compound  symmetry  method  theoretical optical absorption onset relative to Eg [eV]  direct-transition absorption onset at α = 10 × 10⁴ cm⁻¹ [eV]  direct optical absorption coefficient α at λ = 589 nm [per μm]  ideal solar cell efficiency η (thickness L = 0.5 μm, direct absorption) [%]
rhombohedral HgSnSe  R3m  r2SCAN+rVV10 shifted to the HSE06 gap  0.27  2.17  4.0  21.1
rhombohedral Cs2ScPu3O12  R-3m  r2SCAN shifted to the HSE06 gap  0.08  2.63  0.00  11.3